Calculated properties

We ran r²SCAN on KLu2TaO6 [C2/m] and found that its average nearest-neighbor distance around Ta (CN = 5) is 1.932 Å.